With DFT-PBE, we obtain for Ga2NAs (space group R3m, #160) an a of 3.633 Å, a c-axis lattice parameter of 18.25 Å, a ρ of 5.454 g/cm^3, an average nearest-neighbor distance of 2.116 Å, a minimum distance from As to its nearest neighbors of 2.368 Å and a distance from As to its farthest first-shell neighbor of 2.485 Å. Calculations on Hg4Cr2As3I3 (space group Pm, #6) ((100) biaxial strain, ε = -0.75%) with DFT-PBEsol yield an a of 7.671 Å, a b of 4.484 Å, a c-axis lattice parameter of 10.44 Å, a ρ of 6.992 g/cm^3, an average nearest-neighbor distance of 2.569 Å and a minimum distance from Hg to its nearest neighbors of 2.511 Å.